Simulation summary

| Compound | Space group | System | Functional | Remark | Result | observed |
|---|---|---|---|---|---|---|
| HfZrO4 | P212121 | (111) surface | DFT-r2SCAN | - | surface energy 1.37 J/m² | - |
| carborundum (SiC) | Aem2 | - | DFT-r2SCAN | - | electrons' distance to the next band at their edge 0.59 eV; holes' least distance to the next band, among the states near their edge 0.01 eV; hole mass in the lightest direction 0.74 mₑ; hole mass in the heaviest direction 1.35 mₑ; distance from the holes' edge to the other spin's 0.00 eV; holes' distance to the next band at their edge 0.25 eV | SiC (alpha, wurtzite, P63mc): hole mass 1 m_e (300 K) |
| BaAg2Se2 | I4/mmm | - | DFT-HSE06 | - | calculated least direct gap 1.71 eV | - |
| TaSb3O8 | Pc | - | DFT-r2SCAN | - | volume 13.3 Å³ per atom | - |
| α-MnAs | P63/mmc | - | r2SCAN+rVV10 | - | largest atomic moment 3.68 μB; magnetisation 1.23 T; size of the spin polarisation at Fermi level 7 %; lead of parallel spins over the best other order 76 meV per magnetic atom | ordered moment 2.7 μB (powder, for Mn, 293 K, form factor extrapolated to H = 0, neutron diffraction), saturation magnetisation 1.09 T (0 K) |
| Al2O2(TeO3) | P-1 | - | DFT-r2SCAN | - | shear modulus 45 GPa; Young's modulus 113 GPa | - |
| hexagonal diamond Si | P63/mmc | - | HSE06 with spin-orbit coupling where it matters, at 300 K | - | density-of-states mass of the holes in HSE06 0.45 mₑ | - |
| PtGa | P213 | - | DFT-r2SCAN | - | density 14.77 g/cm³; cohesive energy 4.94 eV/atom; states at Fermi level 0.212 per eV per atom | - |
| Na13Nb4O17 | P-1 | - | DFT-r2SCAN | the magnetic order is undecided | largest atomic moment 0.85 μB; magnetisation 0.03 T; lead of parallel spins over the best other order 0.0 meV per magnetic atom | - |
| Zn3TeO4F4 | P2/c | - | r2SCAN+rVV10 | - | density 5.80 g/cm³; energy above competing phases -1 meV/atom; cohesive energy 3.85 eV/atom | - |
| AgCu3I4 | Pmn2_1 | - | DFT-r2SCAN | - | net magnetic moment 0.00 μB per atom | - |
| Al2H6B3C3P5O20 | P2_1 | - | DFT-HSE06 | - | volume 11.2 Å³ per atom | - |
| KTlZn2(BO3)2 | P-1 | - | DFT-r2SCAN | - | formation energy -1.97 eV per atom | - |
| Ba3Ir2O9(10-14) surface | R-3c | - | DFT-r2SCAN | - | surface energy 0.67 J/m² | - |
| KNa2Y3Hg4 | P4/nmm | - | r2SCAN+rVV10 | - | net magnetic moment 0.00 μB per atom | - |
| tin monophosphide (SnP) | I4mm | - | DFT-r2SCAN | - | formation energy -0.01 eV per atom | - |
| Cs2MgS3 | P-1 | - | DFT-PBEsol | - | bulk modulus 14 GPa | - |
| NaLi3Ca2Zr2F16 | P-4 | - | DFT-HSE06 | - | volume 12.0 Å³ per atom | - |
| Ca3MgSe4 | Cmmm | - | r2SCAN+rVV10 | - | density 3.92 g/cm³; energy above competing phases 28 meV/atom; cohesive energy 4.50 eV/atom | - |
| 2H-TaS2 | P63/mmc | - | r2SCAN+rVV10 | - | shear modulus 35 GPa; Young's modulus 86 GPa | - |
| Cs2Cu4Te9 | R3 | - | r2SCAN+rVV10 | - | formation energy -0.27 eV per atom | - |
| CsDyMgSe3 | Cmcm | - | r2SCAN+rVV10 | - | formation energy -1.84 eV per atom | - |
| Ni4Cd2Ga3(001) surface | I4/mmm | slab: large | RPBE | - | adsorption energy of H by RPBE 0.46 eV | - |
| A15 Nb3Pt(210) surface | Pm-3n | - | DFT-r2SCAN | - | work function 4.10 eV | - |
| Sr8Pd | Fm-3m | - | DFT-PBEsol | - | volume 47.5 Å³ per atom | - |
| La16PtIr15O48 | P-1 | - | DFT-r2SCAN | - | volume 12.8 Å³ per atom | - |
| K12Ti12PoS29 | P1 | - | r2SCANh | - | formation energy -1.55 eV per atom | - |
| InAl2As3 | Pmn2_1 | - | G0W0 from r2SCAN (with r2SCAN's spin-orbit coupling added) | - | calculated least direct gap by G0W0 with spin-orbit coupling 1.23 eV; calculated excess of the least direct gap over the band gap by G0W0 with spin-orbit coupling 0.00 eV | - |
| Zn2Ge3O8 | P4_332 | - | DFT-r2SCAN | - | net magnetic moment 0.00 μB per atom | - |
| Ti2CN | Pmma | - | DFT-r2SCAN | - | density 5.16 g/cm³; energy above competing phases 7 meV/atom; cohesive energy 6.94 eV/atom; states at Fermi level 0.29 per eV per atom | - |
| Ni6Sn2C | Fm-3m | - | DFT-PBEsol | - | net magnetic moment 0.00 μB per atom | - |
| Mo3Pd3C | C2/m | - | revTPSS | - | net magnetic moment 0.00 μB per atom | - |